DFT results

r²SCAN+SOC gives Ni3RhZn (P21/m) a magnetic anisotropy field of 1.6 T. r²SCAN+SOC predicts that Co3Ni2 (R-3m) has a magnetic anisotropy field of 1.0 T. r²SCAN+SOC gives RaMn2O(PO4)2 (C2) a magnetic anisotropy field of 1.7 T. r²SCAN+SOC gives Ni3Pd4Cu (C2/m) a magnetic anisotropy field of 1.6 T. r²SCAN+SOC predicts that HfNbNi14 (P4/mmm) has a magnetic anisotropy field of 1.1 T.